formula, symmetry, case, functional, result
O6 Sn1 Sr4, Cmce, -, r2SCAN, density 5.35 g/cm³; energy above competing phases 41 meV/atom; cohesive energy 5.22 eV/atom
ordered Pt3Cd0.5Zn1.5, P2_1/m, -, r2SCAN, density 16.42 g/cm³; energy above competing phases 8 meV/atom; cohesive energy 4.43 eV/atom; states at Fermi level 0.39 per eV per atom
Ca4Se3, Pm-3m, -, optB86b-vdW, density 3.28 g/cm³; energy above competing phases 82 meV/atom; states at Fermi level 0.06 per eV per atom
Ti12Ga8N3F, R32, no spin, r2SCAN, density 6.14 g/cm³; cohesive energy 4.95 eV/atom; states at Fermi level 0.492 per eV per atom
Ba2 Mo1 O6 Zn1, Fm-3m, -, r2SCAN+U, density 6.62 g/cm³; energy above competing phases -7 meV/atom
Ba2 Ge1 N1, Pnma, -, r2SCAN, density 5.33 g/cm³; energy above competing phases 32 meV/atom; cohesive energy 3.87 eV/atom; states at Fermi level 0.76 per eV per atom
Er2 Hf1 O12 Rh2 Th2, C2/m, -, r2SCAN, density 9.25 g/cm³; energy above competing phases 98 meV/atom
Cs3 Ga1 O3, C2/m, -, PBEsol, density 5.42 g/cm³; energy above competing phases -75 meV/atom